With DD-PBE0 on HSE06 geometries, we obtain for a nitrogen–zinc defect pair (N_O–Zn_Al) in α-Al2O3 (charge 0, spin 1, about C1 symmetry, nucleus: Al with 5 O at 1.84 to 1.97 Å and 1 N at 1.90 Å, 1.9 Å from the atom with the most spin) (remark: the isotropic part lacks core polarization) an isotropic ²⁷Al hyperfine coupling a of -21.8 MHz and an axial ²⁷Al hyperfine coupling b (A∥ = a + 2b) of 1.18 MHz.
With DD-PBE0 on HSE06 geometries, we obtain for a magnesium–vacancy defect pair (Mg_Al–V_Al) in wurtzite AlN (charge -1, spin 3/2, about Cs symmetry, nucleus: Al with 4 N at 1.83 to 1.90 Å, 1.83 Å from the atom with the most spin, mean of 2 alike) (remark: the isotropic part lacks core polarization) an isotropic ²⁷Al hyperfine coupling a of -9.19 MHz and an axial ²⁷Al hyperfine coupling b (A∥ = a + 2b) of 0.52 MHz.